Simulation summary

| Formula | Space group | System | Functional | Result |
|---|---|---|---|---|
| Ag4Zn | I4/mmm | - | r2SCAN | Ag 4d partial density of states at the Fermi level per eV per Ag atom 0.039; Zn 3d partial density of states at the Fermi level per eV per Zn atom 0.005 |
| K2SnF4 | Fdd2 | - | r2SCAN | formation enthalpy -2.71 eV/atom |
| alpha-KB3H8 | - | - | r2SCAN | 3p orbital population per K atom (occupied states) 6.0; mean energy of the filled potassium 3p states measured from the valence band edge -11.63 eV; 2p orbital population per B atom (occupied states) 2.6; mean energy of the filled boron 2p states measured from the valence band edge -2.04 eV; 1s orbital population per H atom (occupied states) 0.9; mean energy of the filled hydrogen 1s states measured from the valence band edge -2.72 eV |
| K3GaSe3 | P21/c | - | r2SCAN+rVV10 | mean energy of the filled selenium 4p states measured from the valence band edge -1.12 eV |
| AgInSbSe4 | Imma | - | r2SCAN+rVV10 | bare plasma frequency ωpl 2.06 eV; square root of the mean-square Fermi velocity 3.47 ×10⁵ m/s; product of electrical resistivity ρ and carrier mean free path λ 41.1 ×10⁻¹⁶ Ω m²; smallest principal plasma frequency 1.90 eV; largest intraband plasma frequency 2.20 eV; product of resistivity and electron mean free path along the most favourable axis 39.4 ×10⁻¹⁶ Ω m² |
| Ca2Pd2Zn | C2/c | - | r2SCAN | 4d orbital population per Pd atom (occupied states) 9.6; EF-referenced center of mass of the occupied Pd 4d partial DOS -3.07 eV; 3d orbital population per Zn atom (occupied states) 10; EF-referenced center of mass of the occupied Zn 3d partial DOS -7.27 eV |
| K3NpTi2O8 | P-3m1 | 237Np Mössbauer spectrum | r2SCAN | neptunium isomer shift referenced to NpAl2 -39 mm/s |
| Na3Sc3ZrSe8 | R-3m | - | r2SCAN | electric field gradient Vzz at Na -0.24 ×10²¹ V/m²; quadrupole asymmetry parameter for sodium 0.38; magnitude of CQ(Na) 0.609 MHz; position of the highest-frequency peak in the sodium NQR spectrum 0.312 MHz; electric field gradient Vzz at Sc -0.21 ×10²¹ V/m²; quadrupole asymmetry parameter for scandium 0.87 |